We ran PET-MAD-S 1.6 (machine-learned potential) on the point defect Bi_Ca in orthorhombic CaLaCuSSe₂ (Cmcm) (1 in every 6 substituted) and found that its ΔE_sub is 4.7 eV. When the (010) surface of Hf2NiGe2 (C2/m) (5.9 Å film) is calculated with DFT-LDA (remark: doubtful: it includes the strain energy of another functional's geometry), the surface energy γ is 2.5 J/m^2. We ran GGA-PBEsol on monoclinic LaPd₂Sn₂ (100) (C2/m) (thickness t = 8.4 Å) and found that its DOS within ~0.2 eV of EF is 0.819 states/eV per atom. We ran HSE on the point defect Ce_Re in tetragonal ReSTe (I4̄m2) (1 in every 8 substituted) and found that its theoretical widest gap in the density of states around EF is 0.238 eV and its theoretical energy gap between occupied and unoccupied states is 0.000 eV.